DFT results

With rev-vdW-DF2, we obtain for the transition state for diffusion of Cl into the Si-terminated C49-TiSi2(021) surface (axes a < c < b, 1.2 Cl atoms/nm², between its most stable site on the surface and that up to 2.37 Å deep) (remark: the real surface would probably be partly covered by its own adatoms; the saddle leads to a state with a displaced host atom) a Cl height above the topmost atoms of the clean surface of -2.27 Å, a nearest-neighbor Cl–Si distance of 2.11 Å, a nearest-neighbor Cl–Ti distance of 2.34 Å and a Bader net atomic charge Q(Cl) of -0.97 e.

Calculations on an interstitial Cl atom beneath the NiAl(100) surface with Al termination (Cl areal density 1.5 nm⁻², energetically preferred site between 2.15 and 4.3 Å deep) with rev-vdW-DF2 (remark: a host atom moved far off its site; metastable, as a structure with a displaced host atom lies over 1 eV lower) yield a Cl height above the topmost atoms of the clean surface of -3.85 Å, a nearest-neighbor Cl–Ni distance of 2.13 Å, a nearest-neighbor Cl–Al distance of 2.28 Å and a Bader net atomic charge Q(Cl) of -1.02 e.